DFT results

AgBiO2 in R-3m, rhombohedral
functional: r2SCAN meta-GGA
modulus of rigidity: 19 GPa
Young's modulus: 52 GPa

Zr25Pd3Ge12 in I4/mcm, tetragonal
functional: r2SCAN meta-GGA
modulus of rigidity: 55 GPa
Young's modulus: 144 GPa

LaSnAsO in P-3m1, trigonal
functional: r2SCAN+rVV10
modulus of rigidity: 45 GPa
Young's modulus: 109 GPa

V2MoO7 in Pa-3
functional: r2SCAN+U
modulus of rigidity: 33 GPa
Young's modulus: 86 GPa